Simulation summary

HISS gives U₄Ir₄TlIn [#83] a density of states within about 0.4 eV of the Fermi level of 0.503 states/eV per atom, a spin polarisation near the Fermi level of 13.49 % and a largest spin moment on one atom of 1.929 μB. DFT-PBEsol predicts that Ni_Cu (next to 2 Cr and 10 Cu) in CrCu₇ [#225] (1 out of 28) has a density of states within about 0.4 eV of the Fermi level of 0.425 states/eV per atom, a spin polarisation near the Fermi level of 7.57 %, a net spin moment of the cell of 16.18 μB and a largest spin moment on one atom of 3.220 μB. DFT-r2SCAN predicts that Cd substituting for Sc (next to 12 Co, 1 Sc and 3 Zr) in Sc3ZrCo8 [R3m] (1 in 9) has a density of states within about 0.4 eV of the Fermi level of 0.864 states/eV per atom, a spin polarisation near the Fermi level of -44.23 %, a net spin moment of the cell of 27.05 μB and a largest spin moment on one atom of 1.604 μB. DFT-HSE06 gives Zr₅In₃ [#65] a density of states within about 0.4 eV of the Fermi level of 0.678 states/eV per atom, a shear modulus (Hill average) of 44.22 GPa, a Young's modulus (Hill average) of 115.2 GPa and a Poisson's ratio (Hill average) of 0.302. r²SCAN+rVV10 predicts that Sn_Ni in Ni₃In [#194] (1 out of 18) has a density of states within about 0.4 eV of the Fermi level of 0.915 states/eV per atom and a largest spin moment on one atom of 0.000 μB. DFT-HSE06 gives a neutral Nb vacancy in a sheet of TaNbAgS4 (28-atom cell) a density of states within about 0.4 eV of the Fermi level of 0.389 states/eV per atom. DFT-PBEsol predicts that Hf₄AlGaS [#2] has a density of states within about 0.4 eV of the Fermi level of 0.607 states/eV per atom and an energy of mixing from Hf4Ga2S and Hf4Al2S in the C2/m structure of 5.273 meV/atom. DFT-r2SCAN predicts that neutral Va_Al in Ti₂Pd₂Au₂InAl [#115] (32-atom supercell) (remark: doubtful: the average over energy may be far from the value at the Fermi level itself, and can even change the other way) has a density of states within about 0.4 eV of the Fermi level of 0.593 states/eV per atom. DFT-r2SCAN gives Fe_V in rhombohedral V₂O₃ (1 out of 16) a density of states within about 0.4 eV of the Fermi level of 0.469 states/eV per atom, a spin polarisation near the Fermi level of 87.20 %, a net spin moment of the cell of 33 μB and a largest spin moment on one atom of 3.569 μB. DFT-HSE06 predicts that In_Sn in MgMnSn [#129] (1 out of 8) has a density of states within about 0.4 eV of the Fermi level of 0.269 states/eV per atom, a spin polarisation near the Fermi level of -10.27 %, a net spin moment of the cell of 33.48 μB and a largest spin moment on one atom of 4.401 μB. DFT-PBEsol gives Ti substituting for Y in YFeSi [P4/nmm] (1 in 8) a density of states within about 0.4 eV of the Fermi level of 0.893 states/eV per atom. DFT-HSE06 predicts that a neutral Ge-on-Sc antisite in ScGe3 [Cmcm] (32-atom cell) has a density of states within about 0.4 eV of the Fermi level of 0.301 states/eV per atom. r²SCAN+SOC predicts that SrHfP₂ [#160] has a density of states within about 0.4 eV of the Fermi level of 0.126 states/eV per atom. DFT-PBEsol predicts that Ga₄AsPSb₂ [#2] has a density of states within about 0.4 eV of the Fermi level of 0.417 states/eV per atom and an energy of mixing from Ga2PSb and Ga2AsSb in the C2/m structure of 4.312 meV/atom. DFT-HSE06 gives YScCu2Ga2 [P-3m1] a density of states within about 0.4 eV of the Fermi level of 0.374 states/eV per atom. DFT-PBEsol predicts that neutral Va_Ge (next to 1 Mo, 5 Si and 4 W) in W₃MoGe₄Si₄ [#99] (48-atom supercell) has a density of states within about 0.4 eV of the Fermi level of 0.270 states/eV per atom.